First-principles data

PET-OMat-S+D3(BJ) (machine-learned potential) predicts that Ga4TeSe3 in No. 156 has an E_form of -0.5 eV atom⁻¹.
PW91 gives GaLuO3 in No. 148 (remark: doubtful: it includes the strain energy of another functional's geometry) an E_form of -2.6 eV atom⁻¹.
PBE predicts that a 2D sheet of SnO (tin(II) oxide) has an E_form of -1.2 eV atom⁻¹.
LDA gives BaAgTeF in P4/nmm an E_form of -2.1 eV atom⁻¹.